Simulation summary

A (10-10) slab of BaAu5 [P6/mmm] (12.0 Å film) was studied in PET-OMAD-S (machine-learned potential), where its surface energy equals 1.06 J/m2.
VNbO4 [I41/a] was studied in r2SCAN+D3(BJ)-ATM, where its V/N equals 10.0 Å^3/atom.
Within DFT-LDA, the (010) surface of orthorhombic Cu2GeSe3 [Imm2] (11.7 Å film) is found to have a work function Φ of 4.99 eV.
Within HISS, a (10-10) slab of Y6MnSn2 [P-62m] (20.9 Å film) (remark: doubtful: it includes the strain energy of another functional's geometry) is found to have a surface energy of 1.09 J/m2.
Within WC, MgSc4Zr [P4/mmm] (remark: doubtful: it includes the strain energy of another functional's geometry) is found to have an enthalpy of formation of 0.02 eV atom⁻¹.
A neutral Pd vacancy (V_Pd) in MgPd3In3 [R-3m] (28-atom cell) was studied in HSE06 hybrid DFT, where its density of states N(E) averaged over approximately E_F ± 0.4 eV equals 0.321 states/eV per atom.
Within r2SCAN meta-GGA, a (10-10) slab of ScGaAl2O6 [P-3m1] (8.2 Å film) is found to have an ionization potential of 6.41 eV.
Within AM05, P substituting for Se in MgAl2Se4 [P-42m] (1 in 16) (remark: doubtful: it includes the strain energy of another functional's geometry) is found to have an energy of substitution of 2.05 eV.
A (11-20) slab of RbMgSbBr6 [P312] (3.5 Å film) was studied in PET-OMat-S (machine-learned potential) (remark: doubtful: the cell's symmetry or starting geometry may have kept it from a lower structure), where its surface energy equals 0.12 J/m2.
The (100) surface of Rh2In2Sn [P4/mbm] (10.6 Å film) was studied in rev-vdW-DF2, where its work function Φ equals 4.58 eV.
Within r2SCAN meta-GGA, monoclinic ZrO2 is found to have a computed largest gap near E_F of 4.130 eV and a computed gap between the highest occupied and lowest unoccupied levels of 4.130 eV. Measurements on it find a band gap of 5.83 eV (monoclinic, direct).
A neutral Nb vacancy (V_Nb) (site 3 of 3) in Hf3TaNb3C7 [Cm] (42-atom cell, from the pure elements) was studied in N12 (remark: doubtful: it includes the strain energy of another functional's geometry), where its formation energy E_f equals 8.19 eV.